[DFT-PBE] Cu3Ni [Pm-3m] (remark: doubtful: it includes the strain energy of another functional's geometry): enthalpy of mixing ΔH_mix with respect to pure Fm-3m copper and Fm-3m nickel = 20.88 meV atom⁻¹